Formula & Case & Functional & Result \\
\hline
clean Si(001)-2×1 & reaction Si2H6(g) → Si2H5* + H* (dissociative adsorption) at the two atoms of one dimer (bare Si and bare Si), 2.36 nm² cell & r²SCAN+rVV10 & zero-point correction to the activation barrier (from the adsorbed state) -0.02 eV; zero-point correction to the transition-state energy (relative to the separated reactants) 0.00 eV; zero-point correction to the adsorption energy before reaction 0.02 eV; zero-point correction to the reaction energy (from the separated reactants to the product) 0.04 eV \\
(101) surface of α-cristobalite SiO2 with a single-silanol density of 4.9 nm⁻² & etch step (*O)3Si(NH2) + HCl(g) → (*O)2SiCl(NH2) + *OH (HCl breaking the Si-O back bond), 1.63 nm² cell & r²SCAN+rVV10 & zero-point correction to the activation barrier (from the adsorbed state) 0.09 eV; zero-point correction to the transition-state energy (relative to the separated reactants) 0.14 eV; zero-point correction to the adsorption energy before reaction 0.05 eV; zero-point correction to the reaction energy (from the separated reactants to the product) 0.15 eV \\
otherwise adsorbate-free Si(001)-(2×1) capped by one monolayer of Ge & reaction PHC(CH3)3* → PC(CH3)3* + H* (decomposition of an adsorbed fragment; the group's H moves to a surface Ge atom that is three or more bonds from its site, and its P atom bonds to a surface Ge atom that is two bonds from its site) at the two atoms of one dimer (Ge-PHC(CH3)3 and Ge-H), 2.36 nm² cell & r²SCAN+rVV10 & zero-point correction to the activation barrier -0.10 eV; zero-point correction to the reaction energy -0.02 eV \\